Crystal & Space group & System & Functional & Result \\
\hline
cubic Sn$_6$SiO$_8$ & F$\bar{4}$3m, #216 & electrons & r2SCAN + spin-orbit coupling & Seebeck coefficient at 300 K (doping 1e+18 per cm³) -519 μV/K; Seebeck coefficient at 300 K (doping 1e+19 per cm³) -323 μV/K; Seebeck coefficient at 300 K (doping 1e+20 per cm³) -143 μV/K; Seebeck coefficient at 300 K (doping 1e+21 per cm³) -38 μV/K \\
Ba(AsF6)F & P-1 & electrons & HSE06 + spin-orbit coupling & Seebeck coefficient at 300 K (doping 1e+18 per cm³) -479 μV/K; Seebeck coefficient at 300 K (doping 1e+19 per cm³) -284 μV/K; Seebeck coefficient at 300 K (doping 1e+20 per cm³) -114 μV/K; Seebeck coefficient at 300 K (doping 1e+21 per cm³) -28 μV/K \\
monoclinic Y$_2$Ag$_2$TeSe$_3$ & Cm, #8 & holes & HSE06 + spin-orbit coupling & Seebeck coefficient at 300 K (doping 1e+18 per cm³) 381 μV/K; Seebeck coefficient at 300 K (doping 1e+19 per cm³) 194 μV/K; Seebeck coefficient at 300 K (doping 1e+20 per cm³) 63 μV/K \\
MoO3 & Pnma & holes & r2SCAN + spin-orbit coupling & Seebeck coefficient at 300 K (doping 1e+18 per cm³) 733 μV/K; Seebeck coefficient at 300 K (doping 1e+19 per cm³) 536 μV/K; Seebeck coefficient at 300 K (doping 1e+20 per cm³) 344 μV/K; Seebeck coefficient at 300 K (doping 1e+21 per cm³) 169 μV/K \\